Calculated properties

Within DD-PBE0 on HSE06 geometries, the point defect Fe_Y in cubic Y2O3 [Ia-3] (q = -2, S = 3/2, 6-fold coordinated Y site with a mean O–Y distance of 2.28 Å, approximate C1 symmetry) is found to have a total iron spin population of 3.24 electrons, a total oxygen spin population of -0.03 electrons and a total yttrium spin population of -0.21 electrons.
Within G0W0@ωB97X-D3(BJ)//ωB97X-D3(BJ), gaseous Fe(iPr-amd) (name: (N,N'-diisopropylacetamidinato)iron) (remark: not checked against measurements; a ground state's spin is unsure) is found to have a vertical ionization energy from occupied level 25 (counted from the HOMO, degenerate levels as one) of 13.9 eV, a vertical ionization energy from occupied level 26 (counted from the HOMO, degenerate levels as one) of 14.0 eV, a vertical ionization energy from occupied level 27 (counted from the HOMO, degenerate levels as one) of 14.3 eV, a vertical ionization energy from occupied level 28 (counted from the HOMO, degenerate levels as one) of 14.7 eV, a vertical ionization energy from occupied level 29 (counted from the HOMO, degenerate levels as one) of 14.8 eV and a vertical ionization energy from occupied level 30 (counted from the HOMO, degenerate levels as one) of 15.1 eV.
Within LC-ωPBE-D3(BJ)/SMD//B3LYP-D4, the aqueous cleavage of the Si-C bond of SiF3-CH=CH2 (a cluster model of a low-k film, as made or after a plasma) by F⁻ (associative attack at 1 molar etchant, with 3 more water molecules included explicitly) (remark: this method missed its lab check) is found to have an effective activation Gibbs energy at 25 °C (maximum rise above the lowest preceding minimum, reactants included) of 111.7 kJ/mol and a decadic logarithm of the Eyring–Polanyi rate per bond in s⁻¹ at 25 °C with etchant at 1 mol dm⁻³ of -6.8.
The removal of one surface atom as SiCl(g) on H-saturated 4H-SiC(0001) (one H on each topmost Si) after 3.1 HCl/nm² of adsorption (0.98 nm² slab cell) was studied in r²SCAN+rVV10 (remark: not checked against measurements; a rebuilt layer, which a real surface needn't reach; an upper bound; on the hexagonally stacked one of this polytype's two terraces), where its energy of removal at the most favourable site found, using surface ligands where any are needed equals 9.09 eV.
The Li_Ga–F_i pair in GaN (spin state with total moment 1 μB for defect charge -2 and 0 μB for defect charge -3) was studied in r2SCAN (remark: the pair isn't bound at some charges; such energies were too low in their lab check), where its vertical photoionization energy for electron emission from charge state -3 equals 1.23 eV and its vertical photoluminescence energy for hole capture at charge -3 equals 1.13 eV.
Within r²SCAN+rVV10, a top Al atom (originally bonded to 6 F) carrying 1 HCOO (the surface has 1 F fewer) on α-AlF3(01-12) at its sixfold site (1.92 nm² cell) is found to have a Bader atomic charge of Al of 2.65 e, an overall QTAIM (Bader) charge of the ligands of -0.84 e, an outward displacement Δz of the aluminum atom of -0.11 Å, a shortest surface bond of the Al atom of 1.79 Å and a number of remaining Al–surface bonds of 5.
Within rev-vdW-DF2, the band of the antisymmetric N-H stretch of NH2 bonded to two Mo (one mode per cell) at the reacting site before the step NH2* → NH* + H* (earlier: NH2 is adsorbed alone) on bare molybdenum (110) substrate (1.1 nm² per periodic cell) (remark: such values missed their lab check in r2SCAN+rVV10) is found to have a wave number (harmonic) of 3386 cm⁻¹.
The point defect Ru_Ge in argutite (GeO2) was studied in r²SCAN with HSE06 band edges, where its zero-phonon transition energy for electron capture by the q = +1 defect equals 2.47 eV, its E_rel (e⁻ capture at q = +1) equals 0.63 eV, its ⟨ħω⟩ (e⁻ capture, initial q = +1) equals 81 meV, its Huang–Rhys factor S (lower bound, electron capture, q = +1) equals 7.8, its classical ΔEb for nonradiative electron capture at charge +1 equals 1.35 eV and its spectral width of the emission at T = 300 K (e⁻ capture, initial q = +1) equals 0.56 eV.
Within HSE06, an N dangling bond (backed by two Si) with S in place of the N near the interface of Si3N4 on Si(001) (4.1 Å into the amorphous Si3N4 from interface 2) (remark: one site in one model) is found to have a total spin magnetisation in charge state 0 of 0.00 μB, a nearest-neighbour distance of the S atom (S–Si), q = 0 of 2.010 Å and an IAO charge of the S atom, charge state 0 of -0.35 e.
Within HISS, a vacancy on the Si site near the interface of SiO2 and relaxed Si0.5Ge0.5 (001) (1.8 Å into the Si0.5Ge0.5 from interface 2, at a site bonded to 1 Ge + 1 O + 2 Si, Fermi level at the VBM of Si0.5Ge0.5, against Si) (remark: one site in one model; the defect moves or rebonds away from this site; includes a wider rearrangement of the stack; not checked against measurements) is found to have a ΔHf (q = +1) of 2.83 eV.
Within rev-vdW-DF2, the decomposition of the AlF adsorbate to Al and F adatoms on rhodium (100) is found to have an Al-F separation at the saddle point for the dissociating bond of 2.56 Å, a rigid-slab imaginary frequency at the first-order saddle point, given as a positive number of 204 cm⁻¹, a Q_ads^TS (Bader, net) of 0.73 e and a ΔZPE‡ (forward) of -0.03 eV.
Within r2SCAN, the Hf_Zr–O_i pair in monoclinic ZrO2 (charge state -2) (remark: such values missed their lab check) is found to have an initial-state O 1s core-level shift ΔEB with respect to the perfect crystal for the atom at 1.5 Å from the defect centre of -0.75 eV, an initial-state O 1s core-level shift ΔEB with respect to the perfect crystal for the atom at 1.7 Å from the defect centre of -1.15 eV, an initial-state O 1s core-level shift ΔEB with respect to the perfect crystal for the atom at 2.0 Å from the defect centre of -0.29 eV, an initial-state O 1s core-level shift ΔEB with respect to the perfect crystal for the atom at 2.1 Å from the defect centre of -0.36 eV, an initial-state O 1s core-level shift ΔEB with respect to the perfect crystal for the atom at 2.2 Å from the defect centre of -0.28 eV and an initial-state O 1s core-level shift ΔEB with respect to the perfect crystal for the atom at 2.9 Å from the defect centre of -0.50 eV.